Simulation summary

MgZnO2 (space group P4/nmm), +3% uniaxial strain along [100], other dimensions held; r²SCAN; average nearest-neighbor distance: 2.107 Å; shortest O nearest-neighbour distance: 2.096 Å; d_max from O to its first coordination shell: 2.153 Å
Ti₂AlN MAX phase, +2.25% shear strain between [0001] and [11-20]; r²SCAN; average nearest-neighbor distance: 2.247 Å; shortest N nearest-neighbour distance: 2.065 Å; d_max from N to its first coordination shell: 2.088 Å
ordered YIn₁.₅Ga₁.₅N₄ (space group No. 156), on the lattice of Sc2In3Ga3N8; r²SCAN; average nearest-neighbor distance: 2.020 Å; average Y-site bond length (4 nearest neighbors): 2.159 Å
LuTaN₂O (space group No. 46), on the lattice of LaTaN2O; GGA-PBEsol; average nearest-neighbor distance: 2.077 Å; average Lu-site bond length (5 nearest neighbors): 2.364 Å
InGaBi2S2 (space group Cm), +1.12% shear strain between [001] and [010]; r²SCAN+D3(BJ); average nearest-neighbor distance: 2.541 Å; shortest Ga nearest-neighbour distance: 2.365 Å; d_max from Ga to its first coordination shell: 2.694 Å
Ga₅AlAs₄Sb₂ (space group No. 25), on the lattice of Ga5AlP4Sb2; r²SCAN; average nearest-neighbor distance: 2.432 Å; average As-site bond length (4 nearest neighbors): 2.418 Å
V₄In₃ (space group No. 191), on the lattice of Ti4In3; GGA-PBEsol (remark: doubtful: the pseudopotential, basis or grid may have caused an error); average nearest-neighbor distance: 2.537 Å
LaAgCdP₂ (space group No. 156), on the lattice of LaAgCdAs2; r²SCAN; average nearest-neighbor distance: 2.764 Å; average P-site bond length (7 nearest neighbors): 2.886 Å
monoclinic tungsten diphosphide, +1.8% shear strain between [100] and [010]; r²SCAN; average nearest-neighbor distance: 2.380 Å; shortest P nearest-neighbour distance: 2.190 Å; d_max from P to its first coordination shell: 2.765 Å
ScCo₃C (space group No. 221), on the lattice of ScRh3C; r²SCAN; average nearest-neighbor distance: 2.206 Å; average Co-site bond length (2 nearest neighbors): 2.037 Å
Y2ScAlO6 (space group R-3), on the lattice of La2ScAlO6; r²SCAN; average nearest-neighbor distance: 2.030 Å; average Y-site bond length (3 nearest neighbors): 2.260 Å
ScAu4In (space group Cmmm), on the lattice of YAu4In; r²SCAN; average nearest-neighbor distance: 2.954 Å; average Sc-site bond length (10 nearest neighbors): 2.974 Å